We ran ωB97M-V//ωB97X-D3(BJ) on the gas-phase dissociation MoCp2(OMe)⁺ → MoCp(OMe) + Cp⁺ (remark: not checked against measurements) and found that its 0 K dissociation energy is 6.03 eV. When the reaction C₂H₅Br⁺(g) → CH₂BrCH₂(g) + H⁺(g) (parent molecule: bromoethane) is calculated with ωB97M-V//ωB97X-D3(BJ) (remark: not checked against measurements), the 0 K dissociation energy is 7.55 eV. We ran ωB97M-V//ωB97X-D3(BJ) on O atom loss from gas-phase VOF⁻ to give VF⁻ (remark: not checked against measurements) and found that its 0 K dissociation energy is 6.86 eV. When the gas-phase dissociation Cu(vtms)⁻ (in loosely held pieces) → Cu⁻ + SiMe3(vinyl) (vtms: vinyltrimethylsilane) is calculated with ωB97M-V//ωB97X-D3(BJ) (remark: not checked against measurements), the 0 K dissociation energy is 0.25 eV. When the gas-phase dissociation TiF4(thf)⁺ (in loosely held pieces) → TiF4⁺ + THF (thf: tetrahydrofuran) is calculated with ωB97M-V//ωB97X-D3(BJ) (remark: not checked against measurements), the 0 K dissociation energy is 5.37 eV. We ran ωB97M-V//ωB97X-D3(BJ) on the gas-phase dissociation Hf(NMe2)2(OH)2⁺ → Hf(NMe2)(OH)2 + NMe2⁺ (remark: not checked against measurements; a ground state's spin is unsure; the ion is taken intact, though it has a lower isomer) and found that its 0 K dissociation energy is 5.67 eV. When the gas-phase dissociation MoO2MeCl⁻ → MoO2Cl + CH3⁻ is calculated with ωB97M-V//ωB97X-D3(BJ) (remark: not checked against measurements), the 0 K dissociation energy is 5.15 eV. When O⁻ formation from gas-phase SnO(OH)₂⁻ by neutral loss of Sn(OH)₂ is calculated with ωB97M-V//ωB97X-D3(BJ) (remark: not checked against measurements), the 0 K dissociation energy is 3.03 eV.